{"formula": "Ti6In2S", "sg": "P-62m", "xc": "r2SCAN meta-GGA", "B0 [GPa]": 117}
{"formula": "Au2InGa2", "sg": "P21/m", "xc": "r2SCAN meta-GGA", "computed band gap including spin-orbit coupling [eV]": 0.00}